r2SCAN shifted to the HSE06 gap+SOC gives SrAt₂·2H₂O (C2/c, monoclinic) a refractive index at long wavelengths of 2.07, an electronic permittivity of 4.30, a refractive index at 589 nm of 2.20, a birefringence at long wavelengths of 0.033, a birefringence at 589 nm of 0.049 and an onset of direct absorption at 1 per μm of 2.58 eV.